Simulation summary

1. bare W(110), surface W atom (bonded to 10 W, and to Al of the adsorbate; level with the adsorbate-free surface's top heavy atom; one of 2 alike) beside the adsorbed product of the step AlHMe2 → AlMe2* + H*, coverage 0.88 per nm²: r²SCAN ΔSCF on r²SCAN+rVV10 geometries (remark: its lab check passed, but had no case like this; the product may have lower forms) EB(W 4f7/2) (EF = 0, calibrated to one experimental line) 31.02 eV, tungsten 4f7/2 core-electron binding energy shift (ΔCEBE) from the same level in the substrate -0.37 eV, initial-state part of BE(W 4f7/2) − BE(substrate W 4f7/2) -0.23 eV, final-state (screening) contribution to the W 4f7/2 binding energy shift from the substrate line -0.14 eV